DFT results

AgAuHf (110) (P4/mmm, No. 123), 9.9 Å thin film
functional: DFT-PBEsol
DOS near EF (about ±0.2 eV): 0.463 states/eV per atom